Simulation summary

formula  space group  theory  remark  result  measured
CoNi₄  I4/mmm  PBEsol  doubtful  magnetocrystalline anisotropy (positive for an easy axis) -0.005 meV/atom; magnetocrystalline anisotropy per volume (positive for an easy axis) -0.082 MJ/m³  Co0.2Ni0.8 (alloy, Fm-3m): magnetic anisotropy constant = -0.0004 MJ/m³ (293 K, K1; composition in %)
SnSi₂O₆  C222  rigid-ion Morse (force field)  -  volume 17 Å³/atom  -